Relaxed structures from a DFT study of Mn on Al's site at the As core of the 90° Shockley partial in AlAs (F-43m)

They can include metastable forms and reference structures, such as a clean host or a free molecule. Learned potentials proposed many of the starting structures, and made any amorphous part.

The defect in the dipole's cell (Al287As288Mn, charge -3, net moment 5 μB), relaxed in r2SCAN:
576
Lattice="19.6482 -19.728 0.0167 22.0094 19.728 -0.0284 0 0 16.0645" pbc="T T T"
Al 22.725 -16.023 0.01
As 22.631 -13.56 0.008
As 10.985 -10.268 0.012
As 17.978 -10.268 0.008
As 24.896 -10.249 0.007
Al 20.3 -9.449 0.009
As 20.337 -6.989 0.013
As 27.228 -7.002 0.015
Al 22.658 -6.158 0.012
Al 29.538 -6.199 0.029
Al 8.608 -6.124 0.013
Al 15.714 -6.15 0.002
As 29.589 -3.762 0.041
As 8.515 -3.666 0.016
As 15.846 -3.693 0.001
As 22.776 -3.702 0.016
Al 3.81 -2.861 0.004
Al 18.209 -2.873 0.009
Al 25.1 -2.859 0.007
As 18.574 -0.431 0.004
As 25.418 -0.415 0.007
Al 1.1 0.416 0.007
Al 7.929 0.406 0.038
Al 20.897 0.417 -0.002
As 28.221 2.818 0.019
As 35.48 2.85 0.004
As 21.2 2.871 0.008
Al 23.54 3.7 0.009
Al 16.691 3.753 0.007
As 30.644 6.102 0.01
As 16.757 6.194 0.01
As 23.641 6.166 0.006
Al 19.055 7 0.005
Al 25.977 6.979 0.011
Al 32.977 6.96 -0.013
As 12.153 9.43 -0.008
As 26.001 9.45 0
As 19.068 9.452 0.003
Al 14.455 10.233 0.025
Al 21.368 10.283 -0.005
Al 28.329 10.276 0.003
As 21.322 12.742 -0.016
As 28.298 12.745 -0.012
Al 16.714 13.495 -0.008
Al 23.628 13.568 -0.017
Al 18.875 16.832 -0.024
As 3.441 -0.414 0.069
Al 30.634 3.593 0.072
As 14.424 12.673 0.061
Al 31.894 -2.981 0.183
Al 13.973 0.615 0.259
As 32.35 -0.58 0.648
Al 11.648 0.608 1.366
As 34.701 -0.606 1.714
As 12.255 -3.575 1.861
As 10.966 2.935 1.926
As 16.979 -16.841 2.003
Al 19.284 -16.016 2.014
As 19.172 -13.556 2.014
As 26.064 -13.523 1.995
Al 14.482 -12.745 2.012
Al 21.481 -12.737 2.016
As 14.48 -10.263 2.011
As 21.448 -10.279 2.016
As 28.337 -10.275 2.004
Al 30.654 -9.513 2.016
Al 9.826 -9.402 2.026
Al 16.814 -9.442 2.018
Al 23.754 -9.449 2.018
As 30.641 -7.088 2.023
As 16.855 -6.974 2.025
As 23.779 -6.998 2.02
As 9.839 -6.905 2.019
Al 19.193 -6.159 2.023
Al 26.09 -6.187 2.018
Al 12.189 -6.061 1.952
As 5.031 -3.668 2.021
As 19.32 -3.699 2.033
As 26.165 -3.742 2.017
Al 35.12 -3.016 1.992
Al 21.662 -2.862 2.024
Al 28.469 -2.93 2.025
Al 14.7 -2.818 1.993
As 28.766 -0.521 1.964
As 21.966 -0.411 2.031
Al 17.543 0.403 2.045
Al 24.309 0.427 2.002
Al 39.351 0.432 1.976
As 4.225 2.872 1.998
As 17.77 2.863 2.015
As 24.687 2.877 2.022
Al 34.186 3.631 1.993
Al 20.076 3.698 2.02
Al 27.073 3.667 2.018
Al 6.487 3.758 1.965
Al 13.234 3.796 1.977
As 27.141 6.148 2.02
As 34.165 6.126 1.99
As 13.295 6.231 2.01
As 20.182 6.159 2.014
Al 29.494 6.948 2.03
Al 8.714 7.017 1.963
Al 15.606 6.986 2.016
Al 22.495 6.994 2.013
As 15.614 9.427 2.024
As 29.514 9.445 2.011
As 22.524 9.458 2.006
Al 17.909 10.252 2.012
Al 24.842 10.287 2.006
As 17.87 12.701 2.005
As 24.81 12.754 1.995
Al 20.156 13.547 1.996
Al 27.13 13.595 1.998
As 20.045 16.003 1.979
Al 22.327 16.848 1.979
As 22.017 19.304 1.99
Al 32.926 -6.275 2.108
Al 7.355 -2.789 2.058
As 15.266 -0.423 2.071
Al 4.645 0.425 2.053
As 31.83 2.833 2.083
As 32.864 -3.847 2.233
As 7.026 -0.34 2.18
Mn 31.018 0.458 2.498
As 11.792 -0.387 3.682
Al 35.716 0.407 3.798
Al 11.199 -2.759 3.932
As 38.121 -0.418 3.903
Al 27.712 0.37 3.925
As 20.443 -16.85 4.021
Al 22.741 -16.023 4.027
As 15.677 -13.564 4.015
As 22.629 -13.567 4.024
Al 18 -12.742 4.021
Al 24.926 -12.74 4.02
As 10.989 -10.267 4.03
As 17.978 -10.277 4.022
As 24.883 -10.292 4.024
Al 20.3 -9.455 4.024
Al 27.188 -9.491 4.018
Al 13.313 -9.4 4.012
As 27.18 -7.059 4.028
As 20.34 -6.995 4.027
As 13.335 -6.907 3.995
Al 29.498 -6.331 4.032
Al 22.658 -6.161 4.027
Al 15.695 -6.123 4.032
Al 8.682 -6.007 4.031
As 29.461 -3.924 4.022
As 36.28 -3.77 4.012
As 15.796 -3.656 4.046
As 22.777 -3.705 4.031
As 8.712 -3.488 4.038
Al 3.794 -2.873 4.022
Al 18.181 -2.856 4.04
Al 25.099 -2.876 4.024
As 3.455 -0.419 4.019
As 25.378 -0.423 4.023
Al 1.136 0.423 4.002
Al 14.089 0.391 4.047
As 28.234 2.817 4.037
As 14.323 2.864 3.972
As 21.206 2.874 4.032
As 35.452 2.862 3.972
As 7.561 3.015 4
Al 16.625 3.68 4.014
Al 23.542 3.708 4.025
Al 37.783 3.694 3.974
Al 9.863 3.787 3.956
As 16.725 6.137 4.02
As 9.856 6.231 3.966
As 23.65 6.177 4.022
Al 12.156 7.018 4.014
Al 19.03 6.966 4.02
Al 25.985 6.998 4.019
Al 32.985 6.963 4.003
As 12.149 9.45 4.023
As 19.057 9.423 4.015
As 26.023 9.475 4.013
Al 14.466 10.208 4.037
Al 21.358 10.265 4.014
Al 28.355 10.32 4.01
As 21.319 12.724 4.003
As 28.359 12.811 4.001
Al 16.718 13.506 4.015
Al 23.622 13.556 4.001
As 23.503 16.014 3.989
Al 18.873 16.857 3.967
As 18.554 -0.413 4.104
Al 20.891 0.42 4.066
Al 30.664 3.604 4.075
As 30.647 6.108 4.064
As 14.449 12.636 4.062
Al 31.67 -3.024 4.253
Al 8.045 0.616 4.275
As 31.113 -0.647 4.822
Al 10.364 0.605 5.388
As 34.825 -0.482 5.844
As 28.843 -0.629 5.858
Al 39.296 0.417 5.922
As 10.977 2.938 5.943
As 16.956 -16.853 6.014
Al 19.271 -16.028 6.027
As 19.164 -13.566 6.032
As 26.061 -13.523 6.044
Al 14.506 -12.729 6.024
Al 21.475 -12.745 6.034
As 14.489 -10.252 6.017
As 21.442 -10.285 6.035
As 28.337 -10.276 6.028
Al 23.749 -9.456 6.03
Al 9.827 -9.401 6.037
Al 16.823 -9.442 6.029
As 16.867 -6.978 6.027
As 23.771 -7.005 6.038
As 9.838 -6.906 6.037
Al 19.203 -6.161 6.036
Al 26.085 -6.21 6.039
Al 12.187 -6.06 6.024
As 26.143 -3.766 6.045
As 5.007 -3.7 6.023
As 19.338 -3.704 6.037
As 12.245 -3.572 6.028
Al 28.458 -3.044 6.032
Al 21.68 -2.866 6.045
Al 35.119 -2.944 6
Al 7.319 -2.807 6.03
Al 24.352 0.432 6.046
As 4.215 2.877 6.027
As 17.743 2.863 6.033
As 24.687 2.885 6.036
Al 13.266 3.728 5.989
Al 20.063 3.69 6.034
Al 27.057 3.683 6.018
Al 34.27 3.681 6.02
Al 6.486 3.758 6.035
As 13.289 6.179 6.01
As 20.174 6.154 6.032
As 27.136 6.16 6.03
As 34.194 6.158 6.009
Al 8.715 7.011 5.988
Al 15.597 6.962 6.028
Al 22.49 6.986 6.029
Al 29.478 6.986 6.042
As 15.614 9.402 6.037
As 22.519 9.45 6.024
As 29.507 9.471 6.026
Al 17.909 10.237 6.022
Al 24.838 10.274 6.021
As 17.878 12.685 6.01
As 24.8 12.738 6.011
Al 20.156 13.554 6.005
Al 27.119 13.571 6.006
As 20.04 16.016 5.979
Al 22.324 16.857 5.991
As 22.009 19.317 5.968
Al 30.649 -9.499 6.051
As 30.64 -7.068 6.06
Al 32.95 -6.312 6.086
As 32.915 -3.888 6.138
Al 14.66 -2.794 6.074
As 6.751 -0.408 6.107
As 22.026 -0.418 6.056
Al 4.478 0.416 6.067
Al 17.37 0.416 6.098
As 31.947 2.824 6.122
As 14.983 -0.348 6.199
Al 32.59 0.418 6.39
As 10.22 -0.403 7.687
Al 35.948 0.377 7.83
Al 10.834 -2.784 7.941
As 20.428 -16.854 8.04
Al 22.725 -16.022 8.046
As 15.675 -13.563 8.036
As 22.63 -13.56 8.043
Al 17.998 -12.739 8.042
Al 24.92 -12.695 8.037
As 10.988 -10.267 8.047
As 17.977 -10.272 8.042
As 24.898 -10.247 8.041
Al 13.321 -9.431 8.031
Al 20.3 -9.449 8.045
Al 27.21 -9.445 8.036
As 13.365 -6.954 8.011
As 20.343 -6.987 8.049
As 27.232 -6.996 8.049
Al 8.608 -6.124 8.049
Al 15.717 -6.149 8.039
As 36.281 -3.8 7.991
As 15.851 -3.691 8.038
Al 3.808 -2.861 8.039
As 18.586 -0.427 8.047
As 25.551 -0.417 7.998
As 38.267 -0.435 7.959
Al 1.092 0.415 8.045
Al 27.947 0.399 7.999
As 35.468 2.822 8.014
As 7.626 2.881 8.015
As 21.203 2.873 8.044
As 28.246 2.852 8.016
As 14.402 3.015 8.024
Al 23.542 3.703 8.047
Al 37.783 3.694 8.008
Al 9.881 3.771 7.958
Al 16.688 3.757 8.042
As 30.648 6.125 8.044
As 9.852 6.213 7.991
As 16.755 6.197 8.044
As 23.641 6.167 8.041
Al 12.158 6.989 8.02
Al 19.052 7.004 8.04
Al 25.978 6.975 8.043
Al 32.987 6.964 8.023
As 12.15 9.426 8.035
As 26.002 9.446 8.033
As 19.066 9.455 8.038
Al 14.465 10.194 8.047
Al 21.366 10.285 8.03
Al 28.328 10.277 8.039
As 21.32 12.744 8.02
As 28.297 12.746 8.024
Al 16.72 13.485 8.012
Al 23.627 13.569 8.018
As 23.509 16.028 8.004
Al 18.879 16.829 7.991
Al 22.666 -6.155 8.052
Al 29.547 -6.204 8.068
As 8.515 -3.667 8.051
As 22.798 -3.694 8.056
As 29.607 -3.748 8.067
Al 18.215 -2.87 8.051
Al 25.131 -2.862 8.06
As 3.434 -0.414 8.104
Al 7.929 0.405 8.075
Al 20.914 0.418 8.052
Al 30.643 3.635 8.082
As 14.446 12.622 8.067
Al 31.938 -3.027 8.193
Al 13.97 0.617 8.294
As 32.502 -0.626 8.607
Al 11.647 0.609 9.4
As 34.792 -0.629 9.721
As 12.255 -3.576 9.895
As 16.965 -16.852 10.038
Al 19.273 -16.021 10.048
As 19.169 -13.56 10.048
As 26.064 -13.52 10.029
Al 14.468 -12.773 10.047
Al 21.48 -12.734 10.05
As 14.474 -10.283 10.044
As 28.334 -10.27 10.041
Al 12.189 -6.063 9.987
Al 35.139 -3.056 10.016
Al 14.699 -2.817 10.026
Al 24.426 0.413 10.042
Al 39.295 0.416 10.009
As 4.225 2.873 10.032
As 10.966 2.935 9.96
As 17.77 2.868 10.05
As 24.706 2.872 10.047
Al 34.17 3.561 10.028
Al 6.486 3.76 9.999
Al 13.233 3.797 10.011
As 27.148 6.137 10.048
As 34.146 6.074 10.021
As 13.295 6.231 10.045
As 20.18 6.164 10.048
Al 8.712 7.021 9.998
Al 22.494 6.995 10.049
As 29.514 9.444 10.045
As 22.522 9.46 10.04
Al 17.905 10.259 10.046
Al 24.841 10.285 10.039
As 17.861 12.71 10.041
As 24.808 12.753 10.029
Al 20.148 13.553 10.028
Al 27.127 13.595 10.032
As 20.029 16.009 10.011
Al 22.313 16.851 10.01
As 21.98 19.305 10.013
As 21.455 -10.274 10.05
Al 16.809 -9.452 10.052
Al 30.645 -9.502 10.057
Al 9.827 -9.407 10.062
Al 23.763 -9.436 10.053
As 30.633 -7.073 10.073
As 16.857 -6.98 10.059
As 23.802 -6.981 10.056
As 9.839 -6.908 10.053
Al 32.948 -6.35 10.106
Al 19.198 -6.159 10.059
Al 26.117 -6.157 10.059
As 5.027 -3.667 10.056
As 19.338 -3.697 10.068
As 26.229 -3.702 10.065
Al 21.687 -2.857 10.065
Al 28.556 -2.898 10.091
Al 7.352 -2.789 10.092
As 15.265 -0.422 10.104
As 22.048 -0.409 10.056
As 28.864 -0.445 10.07
Al 4.64 0.426 10.087
Al 17.54 0.408 10.078
As 31.75 2.798 10.116
Al 20.077 3.703 10.055
Al 27.086 3.654 10.065
Al 29.494 6.949 10.072
Al 15.606 6.986 10.053
As 15.613 9.425 10.064
As 32.915 -3.954 10.189
As 7.021 -0.34 10.214
Al 31.16 0.383 10.357
As 11.79 -0.388 11.713
Al 35.603 0.336 11.911
As 15.663 -13.589 12.05
Al 13.311 -9.409 12.045
As 13.334 -6.914 12.026
Al 11.197 -2.759 11.963
As 3.439 -0.418 12.048
As 38.081 -0.418 11.951
Al 1.114 0.42 12.028
As 35.413 2.811 12.016
As 14.323 2.864 12.004
As 7.562 3.017 12.033
Al 16.625 3.685 12.048
Al 37.748 3.662 12.009
Al 9.863 3.79 11.988
As 9.857 6.234 11.999
Al 32.987 6.941 12.043
Al 12.156 7.023 12.047
As 19.053 9.429 12.05
As 26.024 9.469 12.043
Al 21.354 10.27 12.047
Al 28.354 10.318 12.045
As 21.31 12.73 12.036
As 28.358 12.809 12.033
Al 23.615 13.558 12.033
As 23.493 16.017 12.02
Al 18.859 16.869 12.007
As 20.441 -16.85 12.052
Al 22.739 -16.019 12.059
As 22.634 -13.56 12.056
Al 17.987 -12.753 12.054
Al 24.932 -12.725 12.053
As 10.99 -10.284 12.062
As 17.977 -10.285 12.055
As 24.899 -10.271 12.057
Al 20.3 -9.455 12.057
Al 27.203 -9.452 12.053
As 20.351 -6.993 12.06
As 27.218 -7.01 12.066
Al 22.672 -6.151 12.063
Al 29.526 -6.215 12.08
Al 15.694 -6.126 12.063
Al 8.681 -6.008 12.063
As 29.562 -3.787 12.108
As 36.266 -3.762 12.07
As 15.798 -3.658 12.075
As 22.813 -3.696 12.065
As 8.71 -3.489 12.07
Al 3.785 -2.871 12.053
Al 18.183 -2.855 12.066
Al 25.146 -2.857 12.084
As 18.568 -0.412 12.123
As 25.5 -0.414 12.073
Al 14.087 0.392 12.077
Al 20.913 0.418 12.074
As 28.226 2.826 12.094
As 21.214 2.873 12.057
Al 23.555 3.701 12.058
As 16.724 6.143 12.059
As 30.65 6.094 12.095
As 23.654 6.171 12.05
Al 19.028 6.972 12.054
Al 25.99 6.989 12.053
As 12.15 9.455 12.055
Al 14.465 10.215 12.079
As 14.442 12.641 12.109
Al 16.708 13.517 12.055
Al 31.844 -2.958 12.169
As 32.297 -0.62 12.157
Al 27.889 0.35 12.196
Al 30.63 3.589 12.161
Al 8.044 0.618 12.307
Al 10.364 0.607 13.419
As 16.948 -16.858 14.046
As 14.484 -10.266 14.048
Al 39.279 0.407 13.957
As 10.979 2.94 13.974
Al 13.267 3.729 14.021
As 34.181 6.12 14.048
As 13.291 6.181 14.04
Al 8.717 7.019 14.017
Al 24.838 10.273 14.05
As 24.799 12.737 14.039
Al 20.148 13.56 14.041
Al 27.118 13.571 14.036
As 20.028 16.019 14.019
Al 22.314 16.859 14.025
As 22.001 19.318 14.004
Al 19.263 -16.031 14.056
As 19.165 -13.566 14.062
As 26.064 -13.518 14.074
Al 14.49 -12.747 14.057
Al 21.477 -12.74 14.064
As 21.451 -10.278 14.066
As 28.341 -10.267 14.058
Al 30.649 -9.477 14.077
Al 9.827 -9.406 14.066
Al 16.817 -9.449 14.06
Al 23.759 -9.438 14.062
As 16.864 -6.984 14.057
As 23.797 -6.984 14.071
As 30.643 -7.047 14.088
As 9.838 -6.909 14.066
Al 32.942 -6.259 14.127
Al 19.201 -6.164 14.063
Al 26.111 -6.157 14.075
Al 12.185 -6.062 14.054
As 5.005 -3.7 14.051
As 19.335 -3.707 14.061
As 26.228 -3.712 14.09
As 12.245 -3.573 14.057
Al 21.678 -2.867 14.065
Al 35.118 -2.902 14.074
Al 7.317 -2.807 14.06
Al 14.659 -2.795 14.101
Al 28.531 -2.813 14.107
As 29.109 -0.462 14.129
As 34.889 -0.453 14.065
As 6.748 -0.407 14.136
As 22.021 -0.421 14.068
Al 4.474 0.416 14.092
Al 17.373 0.415 14.116
Al 24.352 0.421 14.059
As 4.216 2.879 14.056
As 17.746 2.861 14.061
As 24.69 2.878 14.07
Al 34.228 3.626 14.064
Al 20.067 3.688 14.06
Al 27.064 3.682 14.09
Al 6.487 3.761 14.065
As 20.176 6.153 14.06
As 27.136 6.16 14.067
Al 15.595 6.974 14.068
Al 22.493 6.983 14.058
Al 29.481 6.976 14.08
As 15.608 9.418 14.085
As 22.519 9.448 14.052
As 29.509 9.464 14.056
Al 17.906 10.245 14.058
As 17.869 12.693 14.051
As 32.902 -3.838 14.185
As 14.984 -0.349 14.225
As 31.904 2.752 14.161
Al 32.46 0.294 14.352
As 10.22 -0.403 15.717
As 13.363 -6.954 16.04
Al 10.834 -2.784 15.971
As 38.306 -0.432 16.031
Al 27.8 0.34 15.984
Al 36.004 0.412 15.985
As 7.627 2.882 16.045
Al 37.787 3.71 16.038
Al 9.882 3.772 15.988
As 9.854 6.215 16.02
Al 12.161 6.993 16.048
As 23.512 16.027 16.032
As 20.429 -16.854 16.067
As 15.682 -13.551 16.068
Al 18.003 -12.733 16.071
Al 24.919 -12.696 16.068
Al 13.318 -9.432 16.059
Al 27.208 -9.446 16.065
As 36.275 -3.796 16.051
As 14.404 3.013 16.055
